Computed values

Crystal	Symmetry	Method	Result
Li5CuO3	Cccm	DD-r2SCANH with spin-orbit coupling	difference between the lowest direct and fundamental band gaps (E_dir − Eg) in DD-r2SCANH 0.00 eV
Nb3MnP4	Pnnm, No. 58	r2SCAN+rVV10	density 5.99 g/cc; energy relative to competing phases 99 meV/atom; E_coh 5.64 eV atom⁻¹; total density of states (TDOS) at EF 0.42 per eV per atom
Cu2SiO3(SeO3)	P-1, No. 2	HSE06+D3	volume per atom 13 Å3/atom
Si3B22C4	Cm	r2SCAN	shear modulus of elasticity 190 GPa; Young's modulus (Y) 440 GPa